Computed values

r²SCAN run on Cs₂GaH₃O₁₄P₄ (P2₁/c, No. 14) finished: magnitude of the Ga quadrupole coupling constant = 5.45 MHz, highest-frequency Ga NQR line = 2.82 MHz
HSE06 run on C₄H₁₆Br₃CeO₄ (P-1, No. 2) finished: calculated energy band gap = 4.67 eV
r2SCAN+rVV10 run on Cs₂Se₄W (Pnma, No. 62) finished: Cs 5p orbital occupancy per atom = 6.0, DOS-weighted average of E − E_VBM over occupied Cs 5p states = -7.68 eV, W 5d orbital occupancy per atom = 4.7, Se 4p orbital occupancy per atom = 4.6, DOS-weighted average of E − E_VBM over occupied Se 4p states = -1.73 eV
r²SCAN run on LiLu2IrO6 (P21/c), 193Ir Mössbauer spectrum finished: Ir Mössbauer isomer shift with respect to iridium metal = 0.04 mm/s
r²SCAN run on Hf2Ni3AgAl2 (P3m1) finished: bare plasma frequency ωpl = 3.40 eV, RMS Fermi velocity = 5.23 ×10⁵ m/s, product of electrical resistivity ρ and carrier mean free path λ = 23.1 ×10⁻¹⁶ Ω m², lowest Drude plasma frequency = 1.24 eV, maximum plasma frequency = 4.08 eV, ρλ product along the best axis = 16.3 ×10⁻¹⁶ Ω m²
r²SCAN run on GeNi₃Zn₂ (P-3m1, No. 164) finished: average Bader volume per Ni atom = 11.7 Å³, average Bader volume per Zn atom = 10.9 Å³, average Bader volume per Ge atom = 13.6 Å³
r²SCAN run on AgCaF₆Rb₂ (P4/mmm, No. 123) finished: mean Ag spin moment together with the spin it induces in its surroundings = 0.96 Bohr magnetons
r²SCAN run on TiTaSbO6 (P-1) finished: Pugh ratio (K/G) = 1.76, longitudinal wave velocity = 5.61 km s⁻¹, transverse elastic wave velocity vt = 3.19 km s⁻¹, average sound velocity = 3.55 km s⁻¹, Debye temperature TD = 458 K, minimum lattice thermal conductivity κ_min = 1.3 W/mK
r²SCAN run on double perovskite strontium copper tungstate finished: pressure derivative of the band gap = -21.7 meV/GPa, calculated band gap volume deformation potential = 3.02 eV, calculated direct-gap volume deformation potential aV = 2.96 eV, volume scaling exponent of the magnetic moment = 0.06, modulus of hydrostatic compression = 139 GPa
r2SCAN+rVV10 run on CeCl₈Na₂Sn (P2/m, No. 10) finished: density of states at the Fermi energy including spin-orbit interaction = 0.16 per eV per atom
r2SCAN+rVV10 run on (C₁₂H₁₄N₂)Cl₂ (P-1, No. 2) finished: C 2p orbital occupancy per atom = 2.8, DOS-weighted average of E − E_VBM over occupied C 2p states = -4.89 eV, H 1s orbital occupancy per atom = 0.6, DOS-weighted average of E − E_VBM over occupied H 1s states = -5.48 eV, N 2p orbital occupancy per atom = 3.4, DOS-weighted average of E − E_VBM over occupied N 2p states = -6.60 eV
r²SCAN run on GeHf₂P (P6₃/mmc, No. 194) finished: elastic stiffness C11 = 190 GPa, elastic stiffness C12 = 86.0 GPa, elastic stiffness C13 = 106 GPa, elastic stiffness C33 = 242 GPa, elastic stiffness C44 = 121 GPa
r²SCAN run on Ba₃Ga₅ (P6₃/mmc, No. 194) finished: L* (CIELAB colour) = 78, CIELAB a* = -1, b* (CIELAB color) = 0.00, chroma C* = 1
HSE06 run on CeO₈Th₃ (Pm-3m, No. 221) finished: calculated Eg (direct) = 3.53 eV, calculated band gap in the presence of spin-orbit coupling = 3.33 eV, calculated spin-orbit-corrected direct band-gap energy = 3.35 eV
r2SCAN+rVV10 run on C₅H₈NO₃PS (P2₁/c, No. 14) finished: shortest H–O bond length = 0.99 Å, shortest H–N bond length = 1.06 Å, shortest C–H bond length = 1.08 Å, shortest P–O bond length = 1.52 Å, shortest P–S bond length = 1.98 Å
r2SCAN+rVV10 run on C12H12CdO6 (C2221) finished: G-modulus = 5.8 GPa, elastic modulus (E) = 15.7 GPa, Poisson's ratio ν = 0.35, theoretical density = 2.06 g/cm3, modulus of hydrostatic compression = 15.2 GPa, AU = 5.0
r²SCAN run on Ba₂NiZn₆ (P-3m1, No. 164) finished: atomic volume = 23.5 Å³ per atom
r2SCAN+rVV10 run on LaRb₂S₄Y (P2/m, No. 10) finished: mean Bader charge on rubidium atoms = 0.80 e, mean Bader charge on lanthanum atoms = 1.92 e, mean Bader charge on yttrium atoms = 2.05 e, mean Bader charge on sulfur atoms = -1.39 e
r²SCAN run on F₆PbRbSc (Imma, No. 74) finished: ΔHf = -3.40 eV per atom
r²SCAN run on CaSc5Al3 (P63/mcm) finished: DOS at the Fermi level = 0.73 per eV per atom
r²SCAN run on Cr₃Se₆Tl₂ (C2/m, No. 12) finished: mean Bader charge on thallium atoms = 0.61 e, mean Bader charge on chromium atoms = 1.25 e, mean Bader charge on selenium atoms = -0.83 e
r²SCAN run on CuGaMg₂ (P2₁/m, No. 11) finished: imaginary dielectric function ε2 (interband only) at 0.5 eV = 84, imaginary dielectric function ε2 (interband only) at 0.75 eV = 47, imaginary dielectric function ε2 (interband only) at 1 eV = 34, imaginary dielectric function ε2 (interband only) at 1.25 eV = 23, imaginary dielectric function ε2 (interband only) at 1.5 eV = 22, imaginary dielectric function ε2 (interband only) at 2 eV = 25
r2SCAN+rVV10 run on C₂₆H₆F₄N₄S₄ (P-1, No. 2) finished: energy separation ΔE to the next valence band = 0.21 eV
r2SCAN+rVV10 run on ordered Sr₄Sb₀.₅As₂.₅ (I-4, No. 82) finished: bare plasma frequency ωpl = 1.68 eV, RMS Fermi velocity = 1.89 ×10⁵ m/s, product of electrical resistivity ρ and carrier mean free path λ = 37.9 ×10⁻¹⁶ Ω m², lowest Drude plasma frequency = 1.67 eV, maximum plasma frequency = 1.69 eV, ρλ product along the best axis = 37.5 ×10⁻¹⁶ Ω m²
r²SCAN run on CaIn₄Ru (Cmcm, No. 63) finished: shortest Ru–In bond length = 2.67 Å, In–In nearest-neighbor distance = 3.02 Å, shortest Ca–In bond length = 3.28 Å
r²SCAN run on CuZn₅ (Cm, No. 8) finished: resistivity × MFP, worst axis = 11.1 ×10⁻¹⁶ Ω m²
r²SCAN run on CoGaMgNi (F-43m, No. 216) finished: Ga 4p orbital occupancy per atom = 3.0, centre of gravity of the occupied Ga 4p states with respect to the Fermi energy = -3.46 eV
r2SCAN+rVV10 run on K5CuAs2 (R-3m) finished: energy separation ΔE to the next valence band = 0.00 eV
r2SCAN shifted to the HSE06 gap run on O₆Rb₃Sb₂Y (P-3m1, No. 164) finished: n∞ = 1.85, electronic dielectric constant = 3.42, n at 589 nm = 1.90, zero-frequency electronic birefringence Δn(0) = 0.071, birefringence at a wavelength of 589 nm = 0.088, Abbe number Vd = 22
r²SCAN run on CdEuSn (P6₃mc, No. 186) finished: elastic stiffness C11 = 98.9 GPa, elastic stiffness C12 = 38.6 GPa, elastic stiffness C13 = 24.1 GPa, elastic stiffness C33 = 61.4 GPa, elastic stiffness C44 = 42.0 GPa
r²SCAN run on GePtSc (Pnma, No. 62) finished: bare intraband plasma frequency ħω_p = 4.00 eV, minimum principal-axis bare plasma energy ħω_p,min = 3.42 eV, lowest bulk plasmon energy = 16.86 eV, solar-weighted absorptance of an optically thick sample = 49 %, visible light transmittance of a 10 nm film = 34 %, hyperbolic spectral bandwidth Δ(ħω) = 0.00 eV
r²SCAN run on PtRhRuTa (Pmmm, No. 47) (remark: metallic, and in good metals electrons carry most of the heat) finished: Pugh ratio (K/G) = 1.69, longitudinal wave velocity = 5.71 km s⁻¹, transverse elastic wave velocity vt = 3.28 km s⁻¹, average sound velocity = 3.65 km s⁻¹, Debye temperature TD = 443 K, minimum lattice thermal conductivity κ_min = 1.1 W/mK